Simulation summary

[DFT-r2SCAN] added chlorine atom in amorphous TaC, in one cell, at the highest saddle of the easiest endless path, with nearby atoms Ta 2.36, Ta 2.39, Ta 2.44, C 2.50, C 2.50, Ta 2.86, Ta 2.97 Å away (remark: a learned potential made the glass; no mode is imaginary here, as the unstable one also moves the host): vibrational frequency of Cl in the fixed host (lowest of three modes) = 290 cm⁻¹, vibrational frequency of Cl in the fixed host (middle of three modes) = 311 cm⁻¹, vibrational frequency of Cl in the fixed host (highest of three modes) = 382 cm⁻¹